Calculated properties

Task: estimate the LDA (VWN) result for SiGe (space group P6₃/mmc, no. 194) (remark: doubtful: it includes the strain energy of another functional's geometry).
Answer: energy relative to the I-4m2 structure 49.25 meV/atom

Task: estimate the DFT (PBEsol) result for zinc-blende SnGe (remark: doubtful: it includes the strain energy of another functional's geometry).
Answer: energy relative to the I-4m2 structure -71.47 meV/atom

Task: estimate the r2SCAN meta-GGA result for PbSi (space group F4̄3m, no. 216) (remark: doubtful: it includes the strain energy of another functional's geometry).
Answer: energy relative to the I-4m2 structure -188.7 meV/atom